Calculated properties

Compound & Space group & System & Functional & Result \\
\hline
Ba3SrGe2O8 & Amm2 & - & rigid-ion Morse (force field) & bulk modulus 109 GPa \\
Zr$_3$Pt$_4$As$_4$ & I-42m, tetragonal & - & HISS & computed band gap 1.30 eV \\
Al$_3$RhCo$_4$Ir$_4$ & P2/m, monoclinic & - & GGA-PBEsol & energy of formation -0.30 eV per atom \\
Zr$_3$Bi$_2$P & Cmcm, orthorhombic & - & HSEsol & density of states within about 0.4 eV of the Fermi level 0.394 states/eV per atom \\
EuHCl & P4/nmm, tetragonal & uniaxial [110] strain of -1% & GGA-PBEsol & mean transverse strain 0.266 % \\
HfAgF$_6$ & Fm-3m, cubic & - & PET-MAD-S 1.6 (machine-learned potential) & energy of formation -2.95 eV per atom \\
IrPtNiGa & P4/nmm, tetragonal & - & mBEEF & net moment 0.37 μB per atom \\
CuIn$_6$Sb$_2$ & P-62m, hexagonal & - & SG4 & volume 24.4 Å³ per atom \\